Simulation summary

Compound	Symmetry	Method	Result
CePuO5	#15	r2SCAN shifted to the HSE06 gap	long-wavelength index of refraction 2.31; clamped-ion dielectric permittivity ε(∞) 5.35; real refractive index (589 nm) 2.56; double refraction at long wavelengths 0.166; optical birefringence at 589 nm 0.349; direct optical absorption onset E_onset at 1 μm⁻¹ 2.42 eV
β-magnesium pyrovanadate	-	r2SCAN shifted to the HSE06 gap	long-wavelength index of refraction 2.01; clamped-ion dielectric permittivity ε(∞) 4.04; real refractive index (589 nm) 2.08; double refraction at long wavelengths 0.167; optical birefringence at 589 nm 0.182; Abbe number (νd) 22
PbCrNbO6	#163	r2SCAN+U shifted to the HSE06 gap	long-wavelength index of refraction 2.48; clamped-ion dielectric permittivity ε(∞) 6.15; real refractive index (589 nm) 2.90; double refraction at long wavelengths 0.069; optical birefringence at 589 nm 0.055; direct optical absorption onset E_onset at 1 μm⁻¹ 2.14 eV
Na2TlAsCl6	#146	r2SCAN+rVV10 shifted to the HSE06 gap	long-wavelength index of refraction 1.98; clamped-ion dielectric permittivity ε(∞) 3.92; real refractive index (589 nm) 2.07; double refraction at long wavelengths 0.005; optical birefringence at 589 nm 0.006; Abbe number (νd) 15
Ag2MgGeS4	#82	r2SCAN shifted to the HSE06 gap	long-wavelength index of refraction 2.35; clamped-ion dielectric permittivity ε(∞) 5.51; real refractive index (589 nm) 2.51; double refraction at long wavelengths 0.042; optical birefringence at 589 nm 0.034; direct optical absorption onset E_onset at 1 μm⁻¹ 2.54 eV
C14H11ClN2OS	#2	r2SCAN+rVV10 shifted to the HSE06 gap	long-wavelength index of refraction 1.85; clamped-ion dielectric permittivity ε(∞) 3.42; real refractive index (589 nm) 1.91; double refraction at long wavelengths 0.290; optical birefringence at 589 nm 0.332; Abbe number (νd) 18
fergusonite gadolinium orthotantalate	#15	r2SCAN shifted to the HSE06 gap	long-wavelength index of refraction 2.06; clamped-ion dielectric permittivity ε(∞) 4.25; real refractive index (589 nm) 2.10; double refraction at long wavelengths 0.084; optical birefringence at 589 nm 0.091; Abbe number (νd) 42
Tl2NiCl2F2	#12	r2SCAN+U+rVV10 shifted to the HSE06 gap	long-wavelength index of refraction 1.98; clamped-ion dielectric permittivity ε(∞) 3.92; real refractive index (589 nm) 2.04; double refraction at long wavelengths 0.059; optical birefringence at 589 nm 0.072; Abbe number (νd) 24